First-principles data

formula & space group & case & functional & remark & theoretical G₀W₀ gap [eV] & experiment \\
\hline
zinc aluminum telluride (ZnAl2Te4) & No. 82 & - & G0W0@r2SCAN & - & 2.94 & - \\
calcium orthotellurate (Ca3TeO6) & No. 148 & - & G0W0@r2SCAN & - & 5.98 & - \\
Li4Zn2GaVS8 & C2 & - & G0W0@r2SCAN & - & 2.40 & - \\
AlKOS & No. 64 & - & G0W0@r2SCAN & - & 5.77 & - \\
magnesium pyrovanadate (Mg2V2O7) & No. 147 & - & G0W0@r2SCAN & - & 3.82 & - \\
Bi2SF4 & No. 36 & - & G0W0@r2SCAN & - & 3.20 & - \\
Ba3PO2N2H & No. 15 & - & G0W0@r2SCAN & - & 4.26 & - \\
gallium antimonate (GaSbO4) & No. 113 & - & G0W0@r2SCAN & - & 3.68 & - \\
RaBaO4 & No. 62 & - & G0W0@r2SCAN & - & 5.38 & - \\
TlGa2B3O9 & No. 9 & - & G0W0@r2SCAN & - & 4.82 & - \\
AlLa3O6 & No. 36 & - & G0W0@r2SCAN & - & 6.85 & - \\
CsSi3BP4 & No. 11 & against: Si & G0W0@r2SCAN & - & 2.51 & - \\
Ge4Se7F2 & C2 & - & G0W0@r2SCAN & - & 2.69 & - \\
NdCaCsTe3 & No. 59 & - & G0W0@r2SCAN & 4f levels left out & 2.53 & - \\
Ga3SbO6F2 & No. 65 & - & G0W0@r2SCAN & - & 4.25 & - \\
ordered Ba0.5Ca0.5YF5 & No. 139 & - & G0W0@r2SCAN & - & 10.89 & - \\
SnTeO4F2 & Pbcn & - & G0W0@r2SCAN & - & 4.36 & - \\
BiYLa6O12 & No. 148 & - & G0W0@r2SCAN & - & 4.74 & - \\
La6Ac2O10NF & P2/m & - & G0W0@r2SCAN & - & 3.88 & - \\
Li2CdCl4 & Fd-3m & - & G0W0@r2SCAN & - & 6.63 & - \\
Cs6Li5AlAs2Te2Se2 & Pccm & - & G0W0@r2SCAN & - & 2.95 & - \\
tetragonal bismuth oxybromide & No. 129 & - & G0W0@r2SCAN & - & 3.57 & optical gap 2.72 eV (powder, Kubelka-Munk plot, indirect (exponent 1/2), UV-vis diffuse reflectance) \\
cadmium cyanamide (CdCN2) & No. 166 & - & G0W0@r2SCAN & - & 4.22 & - \\
β-Sr2SiO4 & P21/c & - & G0W0@r2SCAN & - & 7.59 & - \\
Li6PbZnGa4F24 & P312 & - & G0W0@r2SCAN & - & 7.87 & - \\
GaZn3S4Cl & No. 82 & - & G0W0@r2SCAN & - & 3.79 & - \\
ScCsO2 & No. 194 & - & G0W0@r2SCAN & - & 4.47 & - \\
Ca3SiO5 & P4/ncc & - & G0W0@r2SCAN & - & 6.69 & - \\
CaHg2Cd2O5HCl & No. 12 & - & G0W0@r2SCAN & - & 2.75 & - \\
ordered K0.5Na0.5GaTi2O6 & No. 11 & - & G0W0@r2SCAN & - & 5.36 & - \\
InAuO2F2 & No. 10 & - & G0W0@r2SCAN & - & 3.33 & - \\
SnSiS3 & No. 1 & - & G0W0@r2SCAN & - & 2.99 & - \\